NiFe (Pm-3m) was studied in DFT (LDA), where its lattice constant a equals 2.768 Å, its mass density equals 8.968 g/cm³ and its nearest-neighbor distance averaged over all atoms equals 2.397 Å. In the lab, NiFe (tetrataenite, P4/mmm) shows a density of 8.275 g/cm³ (calculated from cell).

Within DFT-PBE, SrHfZn₂Sb₄ (P4mm) (at 2 GPa) is found to have a lattice constant a of 4.340 Å, a length of lattice vector c of 10.41 Å, a mass density of 7.485 g/cm³, a nearest-neighbor distance averaged over all atoms of 2.936 Å and a mean distance d_avg of the 4 nearest atoms from the Zn site of 2.796 Å.

Within PBE+U, Eu₂SrNi₆As₆ (Immm) is found to have a lattice constant a of 4.149 Å, a b-axis lattice constant of 10.25 Å and a length of lattice vector c of 12.46 Å.

Within DFT-PBE, hcp elemental potassium (P6₃/mmc) is found to have a lattice constant a of 4.657 Å, a length of lattice vector c of 7.797 Å, a mass density of 0.886 g/cm³ and a nearest-neighbor distance averaged over all atoms of 4.657 Å. When K (Im-3m) is measured, the density is 0.859 g/cm³ (273 K).